Task: estimate the ωB97X-D3(BJ) result for the gas-phase oxygen transfer MoCp(CO)(NO) + N2O → MoOCp(CO)(NO) + N2.
Answer: length of the nitrogen–oxygen bond that reacts in the second reactant 1.18 Å, second-reactant Mayer bond order for the N–O bond that undergoes reaction 1.74 and reaction-site N charge in the second reactant from Hirshfeld population analysis 0.22 e

Task: estimate the PBEsol result for wurtzite-type Zn$_{0.67}$Mg$_{0.33}$O containing Ga at 4.17% of cation sites and charge-balancing cation vacancies at 2.08% of cation sites (σ = 0, Zn$_{29}$Mg$_{16}$Ga$_{2}$O$_{48}$ SQS (one configuration), homogeneous P reversal, wurtzite → h-BN-like → inverted wurtzite) (remark: not checked against measurements).
Answer: activation barrier for ferroelectric switching 45.7 meV per formula unit and total energy change on polarization reversal with the dopant configuration frozen -1.6 meV per formula unit

Task: estimate the rev-vdW-DF2 result for HCOO on CO/Ru(0001) at a precoverage of 5.9 CO/nm² (in-plane cell area 1.02 nm²).
Answer: total net Bader charge summed over the adsorbate atoms -0.54 e, adsorption-induced work function shift Δφ -0.23 eV and top harmonic vibrational frequency of the adsorbed species 2978 cm⁻¹

Q: What does r2SCAN give for an In atom (bonded to 5 O; 2.83 Å from the defect) at interstitial H (charge +1; as a hydroxyl; nearest metals Zn at 2.3 Å, In at 2.5 Å, In at 2.5 Å, In at 2.7 Å and In at 2.8 Å) in a-In-Zn-O (cation ratio In:Zn = 1:3) (remark: not checked against measurements; a learned potential made the glass; without the cell's charged background, about 0.2 eV higher per unit of positive charge; with the core hole its sign may differ)?
A: The In 1s binding energy shift in the initial-state approximation, relative to the In mean in the pristine film is 0.51 eV and the In 1s BE shift (initial state only, same atom, defective minus pristine) is 0.10 eV.

Task: estimate the transition-state theory on RPBE//r2SCAN+rVV10 result for the reaction GaCl3(g) → GaCl2* + Cl* (dissociative adsorption; GaCl2 goes to the As atom and Cl to the Ga atom) at two bonded surface atoms (bare Ga and bare As) on clean (110)-oriented GaAs surface (A = 1.35 nm² per surface cell) (remark: r2SCAN+rVV10 missed its lab check on barriers).
Answer: log10 of the rate constant in s⁻¹ from the adsorbed state at 400 °C 8.4, log10 of the rate constant in s⁻¹ from the adsorbed state at 550 °C 9.2 and log10 of the rate constant in s⁻¹ from the adsorbed state at 700 °C 9.8

Q: What does PBEsol give for antipolar orthorhombic (Pbca) HfO2 with Lu on 6.25% of the cation sites and compensating vacancies on 1.56% of the O sites (clamped to the polar phase's (001) plane at 0% biaxial strain, in its own lowest orientation, one quasi-random Hf30Lu2O63 cell) (remark: not checked against measurements)?
A: The shortest axis of the pseudocubic unit cell is 5.028 Å, the length of the middle pseudocubic axis is 5.058 Å and the pseudocubic long-axis length is 5.236 Å.

Q: What does HSE06 give for P on In's site near the interface of Al2O3 on In-terminated InP(001) (0.9 Å into the InP from interface 1, the upper cation-terminated (001) face of InP against Al2O3, at a site bonded to 2 O + 2 P) (remark: one site in one model; one charge is only metastable; a charge may be bound only by the small cell; this method missed its lab check)?
A: The E(+2/+1) − E$_{V}$, with E$_{V}$ of InP is 1.38 eV, the (+2/+1) charge transition level below the CBM of InP is -0.06 eV, the +2/+1 trap level above the valence band edge of amorphous Al$_{2}$O$_{3}$ is 3.11 eV and the (+2/+1) charge transition level below the CBM of amorphous Al$_{2}$O$_{3}$ is 2.33 eV.

Q: What does one-shot HSE06 on r2SCAN+rVV10 orbitals and geometries give for a free-standing ZrO$_{2}$ slab (parent phase: tetragonal P42/nmc, orientation: (101), cation layers: 6) (indices based on a 3.6 × 3.6 × 5.2 Å cell, adsorbate-free, 1 Sn on the Zr sublattice per 45 Å² cell, dopants in the second cation plane from the surface) (remark: not checked against measurements; the k-mesh can miss a band edge)?
A: The ionisation energy at the face closer to the dopants is 7.88 eV, the far-side ionization potential (IP) is 7.86 eV, the electron affinity χ on the dopant side is 2.52 eV, the electron affinity of the far surface is 2.50 eV and the calculated band gap (counting any surface states) is 5.36 eV.

Q: What does LAK with a full core hole on r2SCAN geometries give for an O atom (neighbours Ga at 1.82 Å (which has 4 O), Ga at 1.93 Å (5 O), In at 2.19 Å (5 O), Zn at 2.31 Å (5 O); 2.58 Å from the defect) at an O vacancy (charge +2; the missing O was bonded to 2 In, 1 Ga and 1 Zn; nearest metals In at 2.3 Å, Zn at 2.3 Å, In at 2.9 Å, Ga at 2.9 Å and Ga at 3.4 Å) in amorphous multicomponent oxide with In, Ga and Zn cations in a mole ratio of 2:3:1 (broadening width 1 eV, energies corrected to reproduce the experimental peak in ZnO) (remark: not checked against measurements; a learned potential made the glass)?
A: The O K-edge absorption cross section at the 1st of 2 peaks is 0.90 Mb and the O K-edge XANES peak height (absolute cross section, 2nd of 2 peaks) is 0.91 Mb.

Q: What does harmonic transition-state theory on RPBE//rev-vdW-DF2 give for CH$_{3}$OH(a) → CH$_{3}$(a) + OH(a) on Rh(211) precovered with 9.4 × 10¹⁴ CO/cm² (in-plane cell area 1.07 nm²) (remark: the layer rearranges into a higher form than its reference, and a lower one may exist)?
A: The log10 k$_{b}$ (s⁻¹ per site, unit coverages) at 300 °C is -0.8.

Task: estimate the B3LYP-D4/C-PCM result for the first intermediate in the aqueous cleavage of the Si-Si bond of SiH$_{2}$(SiH$_{3}$)-SiH$_{3}$ (a cluster model of silicon) by OH⁻ (4 further explicit waters, etchant at 1 mol/L, associative path; at this point: adduct).
Answer: distance between the central Si and the leaving Si 2.348 Å, Si–O distance to the incoming group 1.916 Å and angle between the newly bound group and the leaving group at the reaction center 95 degrees

Task: estimate the G0W0@ωB97X-D3(BJ)//ωB97X-D3(BJ) result for gaseous Cu(nacnac)(OH2) (name: aqua(N,N'-dimethyl-2,4-pentanediiminato)copper) (remark: not checked against measurements).
Answer: electron binding energy of occupied level 7, numbered downward from the highest with degenerate levels taken together 9.8 eV, electron binding energy of occupied level 8, numbered downward from the highest with degenerate levels taken together 10.0 eV, electron binding energy of occupied level 9, numbered downward from the highest with degenerate levels taken together 10.7 eV, electron binding energy of occupied level 10, numbered downward from the highest with degenerate levels taken together 10.9 eV, electron binding energy of occupied level 11, numbered downward from the highest with degenerate levels taken together 12.1 eV and electron binding energy of occupied level 12, numbered downward from the highest with degenerate levels taken together 12.3 eV

Q: What does RPBE give for PH$_{3}$ adsorbed at the bare (110) facet of IrO$_{2}$ (coverage 0.83 per nm², reacted: split into PH2 (on Ir and O) and H (on Ir), 1 P-H bond opened) (remark: the same calculation in r2SCAN+rVV10 missed its lab check; the thin slab distorts; other products may be lower)?
A: The reactive chemisorption energy, gas-phase reference (negative = exothermic) is -1.57 eV.

Task: estimate the optB88-vdW//rev-vdW-DF2 result for the breakup of surface-bound ScCl$_{3}$ into an adsorbed ScCl$_{2}$ fragment and one chlorine adatom on the scandium/silicon-terminated (010) face of ScSi (c the shortest axis, b the longest) (remark: the same calculation in rev-vdW-DF2 missed its lab check).
Answer: activation barrier relative to the adsorbed reactant 0.76 eV and E$_{TS}$ − E(gas-phase reactant) -3.37 eV

Q: What does r2SCAN give for an In atom (with a share of the trapped electrons; neighbours O at 2.09, 2.10 and 2.11 Å; nearest metal In at 2.74 Å; 1.82 Å from the defect) at an O vacancy (charge 0; the missing O was bonded to 3 In and 1 Zn; nearest metals In at 1.8 Å, In at 2.1 Å, Zn at 2.4 Å, In at 2.4 Å and Ga at 2.9 Å) in amorphous multicomponent oxide with In, Ga and Zn cations in a mole ratio of 3:1:1 (remark: not checked against measurements; a learned potential made the glass; with the core hole its sign may differ)?
A: The In 1s binding energy shift in the initial-state approximation, relative to the In mean in the pristine film is 0.45 eV and the In 1s BE shift (initial state only, same atom, defective minus pristine) is 0.72 eV.

Task: estimate the HSE06 result for a Cl atom occupying an O lattice site complexed with an Y atom occupying a Zr lattice site (Cl$_\text{O}$–Y$_\text{Zr}$) in monoclinic zirconia [P2$_{1}$/c] (charge -1, spin 1/2, on the O site with 3 Zr at a mean 2.09 Å, about C1 symmetry, nucleus: Zr with 7 O at 2.00 to 2.34 Å, 3.29 Å from the atom with the most spin) (remark: hardly checked against measurements for such a metal; the orbital term is left out, and may be large; the isotropic part lacks core polarization).
Answer: anisotropic component (A∥ − A$_{iso}$)/2 of the ⁹¹Zr hyperfine tensor -0.52 MHz

Q: What does HISS give for an oxygen–zirconium divacancy (V$_\text{O}$–V$_\text{Zr}$) in HfZrO$_{4}$ (HZO) [Pc] (2Hf+2Zr-coordinated O site (mean 2.19 Å), net spin polarization 0 μB in the +2 charge state and 1 μB in the +1 charge state, +1 state taken in its metastable configuration) (remark: a lower electronic state was found; one vibration describes it poorly; from an extrapolated curve; such barriers missed their lab check, and real ones can be far lower)?
A: The classical activation energy for electron capture at charge +2, from the CC diagram is 0.03 eV and the electron capture barrier from Marcus theory (initial charge state +2) is 0.01 eV.

Q: What does HSE06 at r2SCAN's lattice give for a Mg atom occupying a Si lattice site complexed with a S atom occupying a C lattice site (Mg$_\text{Si}$–S$_\text{C}$) in 4H-silicon carbide (4H, q = +1, point group C3v)?
A: The mean bond length d_Mg–C from the defect Mg to its 3 nearest C atoms (96-atom host supercell, 1×1×1 k-mesh) is 2.045 Å.

Task: estimate the binary-encounter-Bethe (BEB) theory on Hartree-Fock orbitals with an ωB97M-V threshold result for gaseous Hf(SiCl3)(NMe2)3 (name: tris(dimethylamido)(trichlorosilyl)hafnium) (remark: not checked against measurements).
Answer: maximum total EI cross section 38.8 Å² and electron energy at which the ionization cross section peaks 74 eV

Task: estimate the r2SCAN result for ZnO (space group P63mc) doped with 1.2×10²¹ cm⁻³ Tl (2.78% of the Zn sublattice) (periodically repeated neutral impurity with 3m point symmetry, at the pure host's r2SCAN lattice constants) (remark: not checked against measurements).
Answer: mean radius R$_{1}$ of the first coordination shell of Tl 2.226 Å, distance from Tl to its closest neighboring atom 2.218 Å, maximum nearest-neighbor (NN) distance d$_{max}$ of Tl 2.252 Å, shift of Tl away from its nominal lattice site 0.05 Å, spin magnetic moment per dopant atom 0.46 μ_B and average bond length of the replaced host atom before doping 1.973 Å

Task: estimate the r2SCAN+rVV10 result for a gain peak (mostly the antisymmetric N-C stretch of CH3 bonded to N) in the infrared difference spectrum (after less before, reacting groups only, field normal to the surface, 20 cm-1 line width) of the step O-Mo(NMe2)3* → O-MoH(NMe2)2* + MeN=CH2 (earlier: Mo(NMe2)4 binds at O-H and loses NMe2 as HNMe2) on alpha-cristobalite SiO$_{2}$ (101) surface carrying 4.9 × 10¹⁴ single silanols/cm² (in-plane cell area of 1.6 nm²) (remark: such values missed their lab check in r2SCAN+rVV10; the product may have lower forms).
Answer: harmonic frequency ω 1183 cm⁻¹

Task: estimate the RPBE ΔSCF on r2SCAN+rVV10 geometries result for a C atom (bonded to 3 H and N; one of 2 alike) of intact adsorbed HNMe2 on clean (0001) surface of cobalt (θ = 1.19 nm⁻²) (remark: its lab check passed, but had no case like this).
Answer: E$_{B}$(C 1s) (E$_{F}$ = 0, calibrated to one experimental line) 285.71 eV

Q: What does PBEsol on HSE06 geometries give for a Si dangling bond (backed by two Si and one Ge) with added F (charge 0; 0.3 Å into the Si0.75Ge0.25 from the interface; nearest its centre are F at 0.8 Å, Si at 0.8 Å and Si at 2.6 Å) in a stack of SiO$_{2}$/Si$_{0.75}$Ge$_{0.25}$(110) stack with the Si$_{0.75}$Ge$_{0.25}$ coherently strained to silicon (remark: atoms' shifts narrowly missed their lab check; one small model of the interface)?
A: The defect-induced initial-state O 1s binding-energy shift averaged over 3 atoms 3.3 Å from the defect center (lower-valued of 2 site types at that distance) is -0.07 eV, the defect-induced initial-state O 1s binding-energy shift for one atom 3.3 Å from the defect center (higher-valued of 2 site types at that distance) is 0.01 eV, the defect-induced initial-state Si 2p core-level shift for one atom 3.3 Å from the defect center is -0.02 eV, the defect-induced initial-state Si 2p core-level shift for one atom 3.4 Å from the defect center is -0.03 eV, the defect-induced initial-state Si 2p binding-energy shift averaged over 2 atoms 3.7 Å from the defect center is -0.04 eV and the defect-induced initial-state Si 2p core-level shift for one atom 3.8 Å from the defect center is -0.01 eV.

Task: estimate the LAK on r2SCAN geometries result for an O atom (bonded to 4 In; 2.53 Å from the defect) at an O vacancy holding one H (charge -1; as H on metal; the missing O was bonded to 4 In; nearest metals In at 1.9 Å, In at 2.1 Å, In at 2.4 Å, In at 2.9 Å and Ga at 3.5 Å) in amorphous multicomponent oxide with In, Ga and Zn cations in a mole ratio of 3:2:1 (remark: such values missed their lab check; a learned potential made the glass; it may ionize in a larger cell; metals trap two of the electrons, and in HSE06 such forms are almost never as stable as charge +1).
Answer: ¹⁷O QCC (C_Q) 2.24 MHz